When CsNa2NbO4 (I-42m, no. 121) (cell parameters taken from Na2TlNbO4) is calculated with DD-RSH-CAM, the calculated band-gap energy is 7.70 eV.